La₂NiCoO₆ (P2₁/c) (transition: Curie) was studied in r2SCAN+U linear response, where its mean-field Curie temperature by linear response equals 606 K, its Curie-Weiss temperature by linear response equals 594 K, its magnon bandwidth by linear response equals 454 meV and its spin-wave stiffness by linear response equals 422 meV Å². La₂FeNi₉ (Immm) (transition: Curie) was studied in r2SCAN linear response, where its mean-field Curie temperature by linear response equals 581 K, its Curie-Weiss temperature by linear response equals 581 K and its magnon bandwidth by linear response equals 70 meV. Fe₂Co₄AlGe (P4/mmm) (transition: Curie) was studied in r2SCAN linear response, where its mean-field Curie temperature by linear response equals 2082 K, its Curie-Weiss temperature by linear response equals 1725 K, its magnon bandwidth by linear response equals 1049 meV and its spin-wave stiffness by linear response equals 684 meV Å².